Calculated properties

monoclinic BaPt(PO₄)₂ (C2/m, No. 12), CB electrons by r2SCAN + spin-orbit coupling -> thermoelectric power (TEP) at 900 K with doping of 1e+18 per cubic centimetre -783 μV K⁻¹, thermoelectric power (TEP) at 900 K with doping of 1e+19 per cubic centimetre -585 μV K⁻¹, thermoelectric power (TEP) at 900 K with doping of 1e+20 per cubic centimetre -386 μV K⁻¹, thermoelectric power (TEP) at 900 K with doping of 1e+21 per cubic centimetre -185 μV K⁻¹
tetragonal Sr₂CaIrO₆ (I4/m, No. 87) by DFT-r2SCAN (remark: has imaginary modes; without LO-TO splitting) -> highest optical phonon frequency at Γ 772 1/cm
tetragonal Ba₂ZrSe₂S₂ (I4/mmm, No. 139), CB electrons by r2SCAN + spin-orbit coupling (remark: The undoped crystal's own electrons and holes change the coefficient by 10 μV/K or more up to 10¹⁸ per cm³ at 600 K and up to 10¹⁹ at 900 K, and the second set's often at heavier doping and lower temperature too. Those values hang on the gap, and on giving electrons and holes the same relaxation time. r2SCAN usually makes a gap too narrow. HSE06 gives these bands a gap of 1.03 eV) -> thermoelectric power (TEP) at 300 K with doping of 1e+18 per cubic centimetre -449 μV K⁻¹, thermoelectric power (TEP) at 300 K with doping of 1e+19 per cubic centimetre -251 μV K⁻¹, thermoelectric power (TEP) at 300 K with doping of 1e+20 per cubic centimetre -69 μV K⁻¹
Na3VO4·3H2O (R3) by DFT-r2SCAN -> closest O–H contact distance 0.99 Å, closest V–O contact distance 1.70 Å, closest Na–O contact distance 2.29 Å
monoclinic Ca₂W₃O₈ (Cm, No. 8), holes in the valence band by HSE06 + spin-orbit coupling -> thermoelectric power (TEP) at 600 K with doping of 1e+18 per cubic centimetre 758 μV K⁻¹, thermoelectric power (TEP) at 600 K with doping of 1e+19 per cubic centimetre 560 μV K⁻¹, thermoelectric power (TEP) at 600 K with doping of 1e+20 per cubic centimetre 361 μV K⁻¹, thermoelectric power (TEP) at 600 K with doping of 1e+21 per cubic centimetre 161 μV K⁻¹
tetragonal PrSF (P4/nmm, No. 129), holes in the valence band by r2SCAN + spin-orbit coupling -> thermoelectric power (TEP) at 600 K with doping of 1e+18 per cubic centimetre 661 μV K⁻¹, thermoelectric power (TEP) at 600 K with doping of 1e+19 per cubic centimetre 464 μV K⁻¹, thermoelectric power (TEP) at 600 K with doping of 1e+20 per cubic centimetre 276 μV K⁻¹, thermoelectric power (TEP) at 600 K with doping of 1e+21 per cubic centimetre 130 μV K⁻¹
rhombohedral BaZr(BO₃)₂ (R-3c, No. 167) by DFT-r2SCAN -> mean force-constant self-term for Ba 79 N/m, mean force-constant self-term for Zr 386 N/m, mean force-constant self-term for B 621 N/m, mean force-constant self-term for O 320 N/m
Ca4Pd5P5 (Cmcm) by DFT-PBEsol -> unscreened plasma frequency 3.1 eV, root mean square electron velocity on the Fermi surface 0.44 ×10⁶ m/s, spin-summed density of states at the Fermi energy 0.33 per eV per atom, electron-phonon interaction constant λ_el-ph 0.39, transport electron-phonon coupling constant 0.39, phonon energy at 50% of the integrated transport EPC strength λ_tr 17 meV